First-principles data

DFT (r2SCAN) gives Li₂WF₆ (P-31m, trigonal) (P-31m ordering, 67% unlike pairs) (remark: doubtful: the average over energy may be far from the value at the Fermi level itself, and can even change the other way) a DOS within ~0.4 eV of EF of 0.896 states/eV per atom.
DFT (PBEsol) predicts that Nd₂MnRePb₂ (P-4m2, tetragonal) has a formation energy from the elements of 0.09 eV/atom.
r2SCAN+rVV10 predicts that Ni₄Ag₅ (I4/mmm, tetragonal) has a calculated energy gap of 0.00 eV.
hybrid DFT (HSE06) gives BaBi₂O₆ (P-31m, trigonal) an effective mass of electrons of 0.45 m_0.
HISS gives C4H5BrN2O (P-1) (at 2 GPa) a calculated energy gap of 5.26 eV.
DFT (PBEsol) gives Ni₂VPO₇ (Cm, monoclinic) (parallel (FM) spin order) a mean atomic volume of 10.8 Å³ per atom.
SCAN predicts that AlB₆N₇ (R3, rhombohedral) (remark: doubtful: it includes the strain energy of another functional's geometry) has a formation energy from the elements of -1.34 eV/atom.
hybrid DFT (HSE06) predicts that Pb₂Hg₃S₄Se (Imm2, orthorhombic) has a calculated energy gap of 1.32 eV.
PET-OMat-S (machine-learned potential) gives NiAl2 (Fm-3m) (on the lattice of NiSi2) a polycrystalline shear modulus in the Voigt-Reuss-Hill approximation of 38.18 GPa, a Hill-averaged Young's modulus of 107.7 GPa, an elastic constant C11 of 256.2 GPa, an elastic constant C12 of 173.0 GPa, an elastic constant C44 of 36.04 GPa and a Hill-averaged Poisson ratio of 0.411.
DFT (PBEsol) gives CoNiCuAl2 (P3m1) a formation energy from the elements of -0.28 eV/atom.
PET-OMat-S (machine-learned potential) predicts that IrRhSn₄ (P4/mmm, tetragonal) has a min. optical phonon freq. at Γ (imag. as negative) of 79.07 cm^-1.
PET-MAD-S 1.6 (machine-learned potential) predicts that BeCd₄Te₅ (I-4, tetragonal) has a bulk elastic modulus of 41 GPa.
DFT (LDA) gives NaZn2AlSe4 (Aem2) (remark: doubtful: it includes the strain energy of another functional's geometry) a formation energy from the elements of -0.77 eV/atom.
SCAN gives YRh₂P₂ (P4/nmm, tetragonal) a DOS within ~0.2 eV of EF of 0.460 states/eV per atom.
MACE-MPA-0 (machine-learned potential) gives Hf₆CN₅ (C2/m, monoclinic) (-0.8% [010] uniaxial strain) a mean atomic volume of 11.7 Å³ per atom.
PET-MAD-S 1.6 (machine-learned potential) gives Sc₄AgCu₂Zn (R-3m, rhombohedral) a mean atomic volume of 18.2 Å³ per atom.